Simulation summary

W(110) (clean surface), surface W atom (bonded to 10 W, and to O and C of the adsorbate; level with the adsorbate-free surface's top heavy atom; one of 3 alike) beside the adsorbed product of the step W(CO)6 → W(CO)5* + CO*, adsorbate coverage of 0.88 per nm² by RPBE ΔSCF on r2SCAN+rVV10 geometries (remark: its lab check passed, but had no case like this; the product may have lower forms) → binding energy of the W 4f7/2 photoemission line (zero at the Fermi level, calibrated using one measured line) 31.44 eV, XPS chemical shift of W 4f7/2 from the substrate component 0.05 eV